Computed values

HSE06 (partly with r²SCAN force constants) + T-matrix and Boltzmann transport run on AlAs (aluminum arsenide), Sb incorporated on the Al sublattice (Sb_Al), charge state +2, free-carrier scattering neglected, defect concentration 1 × 10²⁰ cm⁻³, T = 300 K, RTA (remark: the same calculation in r2SCAN missed its lab check on dopants that give free carriers; the defect's scattering is probably a little low; from a small supercell, whose images affect the defect strongly) finished: ν at 50% cumulative κL = 1.7 THz, phonon mean-free-path threshold below which 50% of heat conduction occurs = 180 nm
HSE06 (partly with r²SCAN force constants) + T-matrix and Boltzmann transport run on Ge (germanium), Si at an interstitial site (Si_i), charge state +2, free-carrier scattering neglected, defect concentration 1 × 10²⁰ cm⁻³, T = 300 K, RTA (remark: the same calculation in r2SCAN missed its lab check on dopants that give free carriers; from a small supercell, whose images affect the defect strongly) finished: ν at 50% cumulative κL = 1.1 THz, phonon mean-free-path threshold below which 50% of heat conduction occurs = 1100 nm